Simulation summary

HSE06 with spin-orbit coupling where it matters, at 300 K predicts that HgS3Zn2 [No. 9] has a valence-band DOS effective mass md* from HSE06 of 1.25 m₀.

HSE06 with spin-orbit coupling where it matters, at 300 K gives Cu2ZnSiS4 [Pmn21] a valence-band DOS effective mass md* from HSE06 of 1.26 m₀.

HSE06 with spin-orbit coupling where it matters, at 300 K gives WZ indium phosphide a valence-band DOS effective mass md* from HSE06 of 0.65 m₀.

HSE06 with spin-orbit coupling where it matters, at 300 K predicts that AgBaS3Tb [No. 12] (remark: without spin-orbit coupling) has a valence-band DOS effective mass md* from HSE06 of 1.17 m₀.

HSE06 with spin-orbit coupling where it matters, at 300 K predicts that wurtsalt N2ZnZr has a valence-band DOS effective mass md* from HSE06 of 0.84 m₀.

HSE06 with spin-orbit coupling where it matters, at 300 K gives In2Te8Zn5 [No. 119] a valence-band DOS effective mass md* from HSE06 of 0.56 m₀.

HSE06 with spin-orbit coupling where it matters, at 300 K predicts that wurtzite-kesterite Ag2S4SiZn has a valence-band DOS effective mass md* from HSE06 of 1.05 m₀.

HSE06 with spin-orbit coupling where it matters, at 300 K gives sulvanite-type copper vanadium telluride [No. 215] a valence-band DOS effective mass md* from HSE06 of 0.74 m₀.

HSE06 with spin-orbit coupling where it matters, at 300 K predicts that chalcopyrite BeGeP2 has a valence-band DOS effective mass md* from HSE06 of 0.61 m₀.

HSE06 with spin-orbit coupling where it matters, at 300 K gives Cd2HgSSe2 [No. 36] a valence-band DOS effective mass md* from HSE06 of 0.89 m₀.

HSE06 with spin-orbit coupling where it matters, at 300 K gives stannite-type CdCu2SiTe4 a valence-band DOS effective mass md* from HSE06 of 0.67 m₀.

HSE06 with spin-orbit coupling where it matters, at 300 K predicts that Cu4In3AlSe8 [P1] has a valence-band DOS effective mass md* from HSE06 of 0.98 m₀.

HSE06 with spin-orbit coupling where it matters, at 300 K gives HgSe5Zn4 [No. 82] a valence-band DOS effective mass md* from HSE06 of 0.97 m₀.

HSE06 with spin-orbit coupling where it matters, at 300 K predicts that CaHfN2 [No. 166] (carriers: holes) has a valence-band DOS effective mass md* from HSE06 of 0.47 m₀.

HSE06 with spin-orbit coupling where it matters, at 300 K predicts that AsGePZn [No. 9] has a valence-band DOS effective mass md* from HSE06 of 0.35 m₀.

HSE06 with spin-orbit coupling where it matters, at 300 K predicts that AlCu2InSe2Te2 [No. 5] has a valence-band DOS effective mass md* from HSE06 of 0.40 m₀.